HSE06+SOC predicts that electrons in SnGeTe2 (Pnma) has a S (900 K, doping 1e+18 cm⁻³) of -160 μV K⁻¹, a S (900 K, doping 1e+19 cm⁻³) of -293 μV K⁻¹, a S (900 K, doping 1e+20 cm⁻³) of -222 μV K⁻¹ and a S (900 K, doping 1e+21 cm⁻³) of -96 μV K⁻¹.

HSE06+SOC gives CB electrons in Li₄Ba₃Sb₄ (Immm) a S (900 K, doping 1e+18 cm⁻³) of -7 μV K⁻¹ and a S (900 K, doping 1e+19 cm⁻³) of -16 μV K⁻¹.

r²SCAN+SOC gives holes in 4H-SnSe2 (P63mc) (remark: The undoped crystal's own electrons and holes change the coefficient by 10 μV/K or more up to 10¹⁸ per cm³ at 600 K and up to 10¹⁹ at 900 K, and the second set's often at heavier doping and lower temperature too. Those values, of which some even have their sign reversed, hang on the gap, and on giving electrons and holes the same relaxation time. r2SCAN usually makes a gap too narrow. HSE06 gives these bands a gap of 1.03 eV) a S (900 K, doping 1e+19 cm⁻³) of 176 μV K⁻¹.

r²SCAN+SOC predicts that p-type transport in eta-TiNi₃ (P6₃/mmc) (remark: The undoped crystal's own electrons and holes change the coefficient by 10 μV/K or more up to 10²¹ per cm³ at 300 K, up to 10²¹ at 600 K and up to 10²¹ at 900 K, and the second set's often at heavier doping and lower temperature too. Those values, of which some even have their sign reversed, hang on the overlap, and on giving electrons and holes the same relaxation time) has a S (900 K, doping 1e+18 cm⁻³) of 9 μV K⁻¹, a S (900 K, doping 1e+19 cm⁻³) of 9 μV K⁻¹, a S (900 K, doping 1e+20 cm⁻³) of 10 μV K⁻¹ and a S (900 K, doping 1e+21 cm⁻³) of 17 μV K⁻¹.

r²SCAN+SOC gives CB electrons in Y₂TeO₆ (P2₁2₁2₁) a S (900 K, doping 1e+21 cm⁻³) of -46 μV K⁻¹.

r²SCAN+SOC gives CB electrons in Ba₈Bi₄H₂O (I4/mmm) (remark: The undoped crystal's own electrons and holes change the coefficient by 10 μV/K or more up to 10¹⁸ per cm³ at 600 K and up to 10¹⁹ at 900 K, and the second set's often at heavier doping and lower temperature too. Those values, of which some even have their sign reversed, hang on the gap, and on giving electrons and holes the same relaxation time. r2SCAN usually makes a gap too narrow) a S (900 K, doping 1e+18 cm⁻³) of 17 μV K⁻¹.

r²SCAN+SOC predicts that p-type transport in LaHO (lanthanum oxyhydride) (P4/nmm) has a S (900 K, doping 1e+21 cm⁻³) of 109 μV K⁻¹.

HSE06+SOC predicts that p-type transport in LaCuO₂ (P6₃/mmc) has a S (900 K, doping 1e+18 cm⁻³) of 863 μV K⁻¹, a S (900 K, doping 1e+19 cm⁻³) of 664 μV K⁻¹, a S (900 K, doping 1e+20 cm⁻³) of 466 μV K⁻¹ and a S (900 K, doping 1e+21 cm⁻³) of 268 μV K⁻¹.

HSE06+SOC predicts that CB electrons in BiRe₂O₆ (C2/c) has a S (900 K, doping 1e+21 cm⁻³) of -2 μV K⁻¹.

HSE06+SOC predicts that holes in LiLaGe2 (Pnma) has a S (900 K, doping 1e+20 cm⁻³) of 0 μV K⁻¹ and a S (900 K, doping 1e+21 cm⁻³) of 1 μV K⁻¹.

r²SCAN+SOC predicts that CB electrons in Bi₂W₂O₉ (Pbcn) has a S (900 K, doping 1e+18 cm⁻³) of -702 μV K⁻¹, a S (900 K, doping 1e+19 cm⁻³) of -504 μV K⁻¹, a S (900 K, doping 1e+20 cm⁻³) of -308 μV K⁻¹ and a S (900 K, doping 1e+21 cm⁻³) of -137 μV K⁻¹.

HSE06+SOC gives p-type transport in β-lutetium pyrosilicate a S (900 K, doping 1e+18 cm⁻³) of 852 μV K⁻¹, a S (900 K, doping 1e+19 cm⁻³) of 654 μV K⁻¹, a S (900 K, doping 1e+20 cm⁻³) of 456 μV K⁻¹ and a S (900 K, doping 1e+21 cm⁻³) of 262 μV K⁻¹.

HSE06+SOC predicts that electrons in CaZnGe (P-6m2) has a S (900 K, doping 1e+18 cm⁻³) of 0 μV K⁻¹, a S (900 K, doping 1e+20 cm⁻³) of -2 μV K⁻¹ and a S (900 K, doping 1e+21 cm⁻³) of -9 μV K⁻¹.

HSE06+SOC predicts that CB electrons in alpha-lead dioxide has a S (900 K, doping 1e+18 cm⁻³) of -125 μV K⁻¹ and a S (900 K, doping 1e+19 cm⁻³) of -121 μV K⁻¹.

HSE06+SOC predicts that CB electrons in Ba(BF₄)(PF₆) (P-62m) has a S (900 K, doping 1e+21 cm⁻³) of -34 μV K⁻¹.

HSE06+SOC gives CB electrons in Ge₅As₂Te₈ (P-3m1) a S (900 K, doping 1e+18 cm⁻³) of 106 μV K⁻¹ and a S (900 K, doping 1e+19 cm⁻³) of 61 μV K⁻¹.

r²SCAN+SOC gives CB electrons in α-molybdenum digermanide (remark: The undoped crystal's own electrons and holes change the coefficient by 10 μV/K or more up to 10²⁰ per cm³ at 300 K, up to 10²⁰ at 600 K and up to 10²¹ at 900 K, and the second set's often at heavier doping and lower temperature too. Those values, of which some even have their sign reversed, hang on the overlap, and on giving electrons and holes the same relaxation time) a S (900 K, doping 1e+18 cm⁻³) of -7 μV K⁻¹.

HSE06+SOC gives holes in β-B2O3 (Cmc21) a S (900 K, doping 1e+18 cm⁻³) of 866 μV K⁻¹, a S (900 K, doping 1e+19 cm⁻³) of 668 μV K⁻¹, a S (900 K, doping 1e+20 cm⁻³) of 470 μV K⁻¹ and a S (900 K, doping 1e+21 cm⁻³) of 272 μV K⁻¹.

HSE06+SOC predicts that p-type transport in ZnInON (Pmc2₁) has a S (900 K, doping 1e+18 cm⁻³) of 720 μV K⁻¹, a S (900 K, doping 1e+19 cm⁻³) of 566 μV K⁻¹, a S (900 K, doping 1e+20 cm⁻³) of 370 μV K⁻¹ and a S (900 K, doping 1e+21 cm⁻³) of 186 μV K⁻¹.

HSE06+SOC gives holes in BaCu2O2 (I41/amd) a S (900 K, doping 1e+18 cm⁻³) of 772 μV K⁻¹, a S (900 K, doping 1e+19 cm⁻³) of 573 μV K⁻¹, a S (900 K, doping 1e+20 cm⁻³) of 377 μV K⁻¹ and a S (900 K, doping 1e+21 cm⁻³) of 194 μV K⁻¹.

HSE06+SOC gives p-type transport in BaSrPdO₃ (C2/m) a S (900 K, doping 1e+18 cm⁻³) of 808 μV K⁻¹, a S (900 K, doping 1e+19 cm⁻³) of 610 μV K⁻¹, a S (900 K, doping 1e+20 cm⁻³) of 411 μV K⁻¹ and a S (900 K, doping 1e+21 cm⁻³) of 212 μV K⁻¹.

HSE06+SOC gives CB electrons in Sb₂Te₂Se (R3m) a S (900 K, doping 1e+18 cm⁻³) of -16 μV K⁻¹.

HSE06+SOC predicts that CB electrons in Al₄SiC₄ (P6₃mc) has a S (900 K, doping 1e+18 cm⁻³) of -607 μV K⁻¹, a S (900 K, doping 1e+19 cm⁻³) of -410 μV K⁻¹, a S (900 K, doping 1e+20 cm⁻³) of -220 μV K⁻¹ and a S (900 K, doping 1e+21 cm⁻³) of -70 μV K⁻¹.

HSE06+SOC predicts that CB electrons in BaNb₂O₃(PO₄)₂ (R-3c) has a S (900 K, doping 1e+18 cm⁻³) of -831 μV K⁻¹, a S (900 K, doping 1e+19 cm⁻³) of -632 μV K⁻¹, a S (900 K, doping 1e+20 cm⁻³) of -434 μV K⁻¹ and a S (900 K, doping 1e+21 cm⁻³) of -234 μV K⁻¹.